Crystal & Symmetry & System & Method & Remark & Result \\
\hline
Sn-doped tetragonal Hf0.5Zr0.5O2 (P42/nmc) with 6.25% of the cation sites substituted & - & fully relaxed, single Hf15Zr15Sn2O64 SQS & r2SCAN+rVV10 & - & ECN of O 3.2; average bond length lav of O 2.137 Å \\
one F atom replacing one O atom in amorphous In-Ga oxide (In:Ga atomic ratio 1:5) & - & O site with O–Ga bonds of 1.85, 1.85 and 1.89 Å before defect formation, εF at the CBM, μ = ½E(F2) and ½E(O2) & HSE06 (relaxed in HSE06) & a learned potential made the glass; not checked against measurements; one site in one model & E^f (q = +1) 0.16 eV \\
the reaction IrF6(g) + 3/4 Si2H6(g) → Ir(s) + 3/2 SiF4(g) + 9/4 H2(g) & - & - & rev-vdW-DF2 & this method missed its lab check, putting depositions too far uphill & reaction energy from total electronic energies -13.80 eV; ΔG_rxn (200 °C, each gas at 1 bar) -14.84 eV; ΔG_rxn (300 °C, each gas at 1 bar) -15.04 eV; ΔG_rxn (400 °C, each gas at 1 bar) -15.24 eV \\
an isolated pair of neutral N and Na atoms & - & lowest electronic state found, relative to the separate atoms & scalar-relativistic CCSD(T) & not checked against measurements; less sure, as one determinant describes the pair poorly & E_int at R = 2 Å -0.522 eV \\
surface reaction cyclo[C(CH(CH3)2)CHCHC(CH3)(O)CHCH](a) → cyclo[C(CH(CH3)2)CHCC(CH3)(O)CHCH](a) + H(a) on the Ru(10-15) facet & - & - & optB88-vdW//rev-vdW-DF2 & the same calculation in rev-vdW-DF2 missed its lab check & activation energy from the adsorbed reactant 0.76 eV \\
the aqueous reaction H2O2 + Ge(OH)3(GeH3) → H2O + Ge(OH)3(OGeH3) & - & undissociated molecules at 1 mol/L in pure water, no explicit solvent & ωB97M-V/C-PCM//B3LYP-D4 & checked against only a few measurements & free-energy change ΔG from reactants to products at 25 °C -367.6 kJ/mol \\
gaseous SiOF2 & - & name: difluorooxosilicon & binary-encounter-Bethe (BEB) theory on Hartree-Fock orbitals with an ωB97M-V threshold & not checked against measurements & electron impact energy at maximum σ_ion 104 eV \\
a-Si3N4 with 4.3 NH2/nm² and 4.3 NH/nm² & - & reaction Ru(tmm)(CO)3 → Ru(tmm)(CO)2* + CO (Ru(tmm)(CO)3 = tricarbonyl(trimethylenemethane)ruthenium) at a full inhibitor layer of benzoic acid (bound by PhCOOH + NH2* → C7H5O2* + NH3; 4.3 per nm²), 1.16 nm² slab cell, gas phase at 10 Pa & transition-state theory on optB88-vdW//r2SCAN+rVV10 & not checked against measurements; from a constrained structure, not a true saddle; its edge-sharing tetrahedra may be unusually reactive; one patch of a glass that a learned potential made; the final products' energy is unknown; the slab has a lower form; with estimated vibrations & lg(r_net / s⁻¹) per site, competing pathways excluded, T = 150 °C -55.2; lg(r_net / s⁻¹) per site, competing pathways excluded, T = 250 °C -44.7; lg(r_net / s⁻¹) per site, competing pathways excluded, T = 350 °C -37.5 \\
a stack of amorphous HfO2 between Ru(0001) electrodes & - & interface 1 & PBEsol & one small model of the interface; the same calculation in HSE06 failed its lab check on electron barriers & hole barrier height from the Fermi level to the oxide VBM 2.29 eV \\
formation of solid RhAl from RhCl(PF3)2(g) and 2 Al(CH3)3(g) with release of Al(CH3)2Cl(g), 2 PF3(g) and 4 CH3(g) & - & - & ωB97M(2) with measured sublimation enthalpies and rev-vdW-DF2's formation energy of the solid & the same calculation in ωB97M-V missed its lab check & reaction enthalpy ΔH at T = 298 K 3.48 eV \\
orthorhombic Cu3Al & Pmmn & stoichiometric, a < b & PBEsol + transition-state theory with r2SCAN vibrations & the same calculation in r2SCAN missed its lab check on diffusion in compounds; leaves out a mechanism that could be faster; a lower path may exist & activation energy for net-transport (not tracer) diffusion of Cu along the b axis at 300 °C 1.88 eV; log10 of the mass-transport (non-tracer) diffusion coefficient of Cu along the b axis in cm²/s at 100 °C -26.7; log10 of the mass-transport (non-tracer) diffusion coefficient of Cu along the b axis in cm²/s at 300 °C -17.8; log10 of the mass-transport (non-tracer) diffusion coefficient of Cu along the b axis in cm²/s at 400 °C -15.3 \\
glassy InGaZnO4 & - & Zn atom (bonded to 4 O; 3.82 Å from the defect) at an O vacancy (charge +2; the missing O was bonded to 1 In, 1 Ga and 2 Zn; nearest metals Zn at 1.9 Å, Ga at 2.4 Å, Zn at 2.5 Å, In at 2.6 Å and Ga at 3.4 Å) & r2SCAN & not checked against measurements; a learned potential made the glass; includes a lasting rearrangement of the glass; without the cell's charged background, about 0.2 eV higher per unit of positive charge; with the core hole its sign may differ & Zn 1s XPS binding energy shift (initial-state approximation) referenced to the mean of all Zn sites in the defect-free film 0.14 eV; Zn 1s BE shift (initial state only, same atom, defective minus pristine) -0.16 eV \\